At the LAK on r2SCAN geometries level, an O atom (bonded to 1 In, 1 Ga and 1 Zn; 3.62 Å from the defect) at an O vacancy (charge +2; the missing O was bonded to 2 In and 1 Ga; nearest metals In at 2.3 Å, Ga at 2.9 Å, In at 3.0 Å, Ga at 3.7 Å and Ga at 3.8 Å) in amorphous InGaZnO4 (remark: such values missed their lab check; a learned potential made the glass) shows a ¹⁷O NMR quadrupolar coupling parameter C_Q of 5.35 MHz.